Formula  System  Method  Remark  q_Bader(attacked Se) [e]  Bader charge of the leaving selenium [e]  Bader charge of the oxygen from the molecule [e]  Partial charge (Bader) on the transferred H [e]
glassy As2Se3  reaction Se-Se + H2O → Se-OH + H-Se of one molecule with one Se-Se bond, at one 2.36 Å bond picked for a low product, with the attacked Se bonded to 1 Se and 1 As, and the leaving Se to 1 Se and 1 As at an angle of 108° to the bond, in the product  r²SCAN+rVV10  a learned potential made the glass  0.28  -0.10  -1.09  -0.03